crystal	space group	system	method	calculated E$_g$^dir [eV]
triclinic GaAl$_3$Cd$_4$As$_4$O$_4$	#1	-	DD-r2SCANH+SOC	1.347
monoclinic barium copper silver oxide (Ba$_2$Cu$_3$AgO$_4$)	#12	ε = +2% along [010], all other strain components zero	DFT-LDA	1.469